First-principles data

Calculations on a single Pd adatom at a B step (with a triangular microfacet) of Ru(0001) with transition-state theory on PBEsol (remark: the same calculation in r2SCAN+rVV10 missed its lab check on barriers) yield a step-edge diffusion hop rate per path along the lower side of the step at 25 °C of 1300 s⁻¹, a step-edge diffusion hop rate per path along the lower side of the step at 100 °C of 86000 s⁻¹, a step-edge diffusion hop rate per path along the lower side of the step at 250 °C of 1e+07 s⁻¹ and a step-edge diffusion hop rate per path along the lower side of the step at 400 °C of 1.4e+08 s⁻¹.
Calculations on the reaction N2H4 → NHNH2* + H* (dissociative adsorption) on bare InP(110) (1.47 nm² cell) with transition-state theory on rev-vdW-DF2//r2SCAN+rVV10 (remark: r2SCAN+rVV10 missed its lab check on barriers) yield a log10 r (r in s⁻¹ per free site), from the gas phase at 1 Torr and 300 °C of -0.7, a log10 r (r in s⁻¹ per free site), from the gas phase at 1 Torr and 400 °C of -0.4, a log10 k (s⁻¹) for barrier crossing from the adsorbed state, 100 °C of -5.7, a log10 k (s⁻¹) for barrier crossing from the adsorbed state, 200 °C of -2.1, a log10 k (s⁻¹) for barrier crossing from the adsorbed state, 300 °C of 0.4 and a log10 k (s⁻¹) for barrier crossing from the adsorbed state, 400 °C of 2.1.
With r2SCAN ΔSCF on r2SCAN+rVV10 geometries, we obtain for a Ti atom (in Br3Ti; bonded to 3 Br, and to 2 O of the surface) of the adsorbed product of the step O-H* + TiBr4 → O-TiBr3* + HBr on hydroxylated anatase TiO2(001), with 4.7 terminal OH per nm² (coverage 0.78 per nm²) (remark: its lab check passed, but had no case like this; the real surface's full reconstruction is left out; its calibration, in a metal, may not carry over; the product may have lower forms; less sure for a transition metal in a compound) a Ti 2p3/2 core-level binding energy (CLBE, from the surface's pre-adsorption vacuum level, aligned to one measured peak) of 463.02 eV.
Calculations on a Ga atom (neighbours O at 1.89, 1.95, 1.95, 1.99 and 2.02 Å; nearest metal Ga at 2.92 Å; 1.82 Å from the defect) at an O vacancy (charge +2; the missing O was bonded to 3 Ga; nearest metals Ga at 1.8 Å, Ga at 1.9 Å, Ga at 2.6 Å, Ga at 3.2 Å and Ga at 3.3 Å) in amorphous Ga-Zn-O with Ga:Zn = 5:1 with r2SCAN meta-GGA (remark: such values missed their lab check; a learned potential made the glass; includes a lasting rearrangement of the glass) yield a gallium-71 quadrupolar coupling C_Q of 29.2 MHz and an electric field gradient asymmetry parameter of 0.58.
With rev-vdW-DF2, we obtain for CH₃CH₂I* → CH₂CH₂I* + H* on Cp-precovered Mo(110) (2.3 Cp/nm²) (slab cell with a surface area of 1.75 nm²) (remark: this method missed its lab check on clean surfaces' barriers; the clean surface's value is doubtful; the saddle is mainly another motion than the bond's breaking; the clean surface's cell may differ in width; further bonds break past the saddle) a coverage-induced shift of the transition-state energy from its clean-surface value, both relative to the gas phase of 0.18 eV.
Calculations on the surface step SiH₃N(CH₃)₂* → N(CH₃)₂* + SiH₃* on Si-terminated C54-TiSi₂(111) with a preadsorbed Cl coverage of 10.3 nm⁻² (slab cell with a surface area of 1.36 nm²) with RPBE//rev-vdW-DF2 (remark: the surface itself rearranges; the layer rearranges into a lower form than its reference; it may split as it lands; the layer has a lower arrangement that the search missed; the barrier may be too high, as the path starts above the reactants' lowest state; counts from the reactant's rearranged layer; the top may be too high, as its layer is in a higher form than the reactant's; may include a further rebuilding of the surface; DFT didn't follow the whole path; the reactant is unbound in this method, so this means little) yield an activation energy from the adsorbed reactant of 3.39 eV.
Calculations on the etch step (*Si)(*SiH)SiBr2 + HBr(g) → (*SiH)SiBr3 + *SiH (HBr breaking the Si-Si back bond; once the site has reacted with 1 HBr) on (110) surface of silicon with every outermost atom terminated by a single hydrogen atom (A_cell = 1.25 nm²) with HSE06-D3(BJ)//r2SCAN+rVV10 with a ωB97M-V cluster correction (remark: r2SCAN+rVV10 missed its lab check on barriers; a lower path may exist) yield an activation energy Ea with respect to the adsorbed reactant state of 2.04 eV, a transition-state energy relative to the separated reactants of 1.79 eV and a ΔE‡_rev of 3.97 eV.
With HSE06 hybrid DFT, we obtain for a Cl_O-Ga_Zr pair in monoclinic zirconium oxide (charge +1, spin 1/2, on the O site with 3 Zr at a mean 2.09 Å, about C1 symmetry, nucleus: O with 1 Ga at 1.89 Å and 2 Zr at 2.10 to 2.13 Å, 2.72 Å from the atom with the most spin) (remark: this charge is never the stable one) a Np↑ − Np↓ in the atom's PAW sphere of 0.020 electrons.
With HSE06 hybrid DFT, we obtain for a V_O-Hᵢ pair in ordered Hf₀.₅Zr₀.₅O₂ [Pc] (O site, CN = 1 Hf + 2 Zr, ⟨d⟩ = 2.11 Å, M = 1 μB (q = -2) and 0 μB (q = -3)) (remark: such energies were too low in their lab check) a vertical electron photoionization energy of the defect in charge state -3 of 1.25 eV.
Calculations on the reaction PH3(g) + Cl* → PH2* + HCl(g) (exchange with a surface group; the molecule's H atom bonds to the surface group's Cl atom, and the rest of the molecule stays on the surface) at a surface Ga atom on otherwise adsorbate-free GaAs(110) surface (H adsorbed on a neighbouring As atom, 1.35 nm² slab cell) with RPBE//r2SCAN+rVV10 (remark: not checked against measurements) yield an adsorption energy before reaction (negative if bound) of -0.34 eV, an overall reaction energy, from separated reactants to separated products of 1.03 eV, an energy change from separated reactants to products still adsorbed on the surface of 0.97 eV and a desorption energy E_des (gaseous product) of 0.06 eV.
With HSE06 on r2SCAN geometries, we obtain for an O atom (bonded to 1 In and 2 Ga; 3.31 Å from the defect) at an O vacancy (charge +2; the missing O was bonded to 2 In and 2 Ga; nearest metals Ga at 2.2 Å, In at 2.4 Å, In at 2.5 Å, Ga at 3.0 Å and Ga at 3.3 Å) in a-InGaZnO (In:Ga:Zn = 2:3:1) (remark: such values missed their lab check; a learned potential made the glass) a NQCC C_Q for ¹⁷O of 5.93 MHz.
Calculations on Mo diffusion by exchange with a vacancy in ruthenium monosilicide [Pm3̄m] (substituting for Si, as a complex with a vacant Si site) with PBEsol on r2SCAN geometries (remark: not checked against measurements) yield an Eb(solute–vacancy), with Eb > 0 for attraction of 0.21 eV.
Calculations on a Zn atom (neighbours O at 1.93, 1.96, 1.97 and 2.05 Å; nearest metal Zn at 3.08 Å; 2.43 Å from the defect) at interstitial H (charge +1; as a hydroxyl; nearest metals Zn at 2.4 Å, Zn at 2.5 Å, Zn at 2.6 Å, Zn at 2.7 Å and In at 2.7 Å) in amorphous In-Zn-O with In:Zn = 1:2 with HSE06 ΔSCF on r2SCAN geometries (remark: not checked against measurements; a learned potential made the glass; without the cell's charged background, about 0.2 eV higher per unit of positive charge) yield a Zn 2p core-level binding energy shift relative to the Zn average in the defect-free film of 0.15 eV.
Calculations on a shorted FeCAP made of (001)-oriented Pca21 Hf₀.₅Zr₀.₅O₂ and (111)-oriented, tantalum-terminated TaN electrodes (8 cation layers thick, ordered alloy, rock-salt TaN strained to match the film, abrupt interfaces, single domain, polarization referenced to cubic fluorite, 1/2 extra O per outermost cation at the top interface, polarization pointing toward that interface) with RPBE on r2SCAN+rVV10 geometries (remark: not checked against measurements; an electrode reconstructed; an electrode reconstructed in the reference capacitor; includes any change in the interface's reconstruction) yield a formation energy of the O-rich interface from the stoichiometric one, referenced to O₂ at 0 K without correction of -4.03 eV per O added.
Calculations on the reaction Zr(C2H5)F3* → ZrF3* + C2H5* on Al-terminated D023-ZrAl3(110) with optB88-vdW//rev-vdW-DF2 (remark: the same calculation in rev-vdW-DF2 missed its lab check) yield an activation energy from the adsorbed reactant of 0.97 eV.
Calculations on an O atom (of a hydroxyl; neighbours Ga at 2.03 Å (which has 5 O), In at 2.22 Å (6 O), In at 2.23 Å (5 O); H at 0.963 Å; 0.96 Å from the defect) at interstitial H (charge +1; as a hydroxyl; nearest metals Zn at 2.4 Å, Ga at 2.5 Å, Ga at 2.5 Å, In at 2.7 Å and In at 2.8 Å) in a-InGaZnO (In:Ga:Zn = 1:4:1) with r2SCAN meta-GGA (remark: not checked against measurements; a learned potential made the glass; without the cell's charged background, about 0.2 eV higher per unit of positive charge; with the core hole its sign may differ) yield a ΔEB(O 1s, initial state) with respect to the pristine-film O average of 1.17 eV and a change in the atom's initial-state O 1s binding energy on introducing the defect of 1.76 eV.